| formula | system | method | calculated widest band gap in the vicinity of the Fermi level [eV] | calculated gap between the highest occupied and lowest unoccupied levels [eV] |
|---|---|---|---|---|
| beta-Ge3N4 | neutral N vacancy (V_N) (site 2 of 2), supercell of 28 atoms | PBE0 | 2.346 | 0.000 |